Within DFT-r2SCAN, hexagonal KCaP₃O₉ (P-6c2) is found to have a density of 2.50 g/cm³, an energy above competing phases of 1 meV/atom and a cohesive energy of 5.39 eV/atom.
K2BeSnTe4 (I-42m) was studied in r2SCAN+rVV10, where its density equals 4.69 g/cm³, its energy above competing phases equals 26 meV/atom and its cohesive energy equals 3.10 eV/atom.
orthorhombic Er₂Rh₂Al (Immm) was studied in DFT-r2SCAN, where its density equals 9.69 g/cm³, its energy above competing phases equals 3 meV/atom and its states at Fermi level equals 0.47 per eV per atom.
Within DFT-HSE06, monoclinic Ba₇FeNb₄V₄O₂₄ (C2) is found to have a density of 6.26 g/cm³ and an energy above competing phases of 38 meV/atom.